## K5AuCl4 (C2/m)
r2SCAN-L results
reciprocal of the direction-averaged inverse hole effective mass: 2.399 m₀

## Cu1 In3 Sc2 (P3m1)
r2SCAN results
B$_0$: 74 GPa

## Cl6 K1 Na1 Pu1 (Cm), +1% biaxial strain in the (001) plane
BEEF-vdW results
total magnetic moment per atom: 0.44 μ_B/atom

## Mn2Co3NiAu2N (Fmm2)
r2SCAN+rVV10 results
computed energy gap: 0.00 eV